DFT results

a single W adatom on bare Si(100), with buckled dimers (p(2×2)) / r2SCAN+rVV10 (remark: it lies within the top layers, so is no ordinary adatom) / nearest-neighbor Si distance at the lowest-energy site 2.35 Å / perpendicular height over the clean surface's highest atom, in the most favorable site -0.30 Å / net Bader charge at the lowest-energy adsorption site 0.00 e / abs(ms) of the adatom from Hirshfeld partitioning, lowest-energy adsorption site 0.00 μ_B
single Ru adatom on Ta(110) with 0.25 ML Si substituted into the top layer / r2SCAN+rVV10 (remark: the added element's arrangement is assumed) / nearest-neighbor Si distance at the lowest-energy site 2.33 Å / perpendicular height over the clean surface's highest atom, in the most favorable site 1.19 Å / net Bader charge at the lowest-energy adsorption site -1.19 e / abs(ms) of the adatom from Hirshfeld partitioning, lowest-energy adsorption site 0.00 μ_B